| Crystal | Space group | System | Functional | Remark | Result |
|---|---|---|---|---|---|
| Co2PdAl3 | P4/mmm | neutral Pd vacancy, 24-atom cell, from the pure elements | MACE-MPA-0 (machine-learned potential) | doubtful: it relaxed to a cell whose proportions differ from the given one's by over 8% | formation energy 1.7 eV |
| MoReS4 | Cm | sheet, 1 layer | r2SCAN+rVV10+SOC | - | ionization potential 4.9 eV |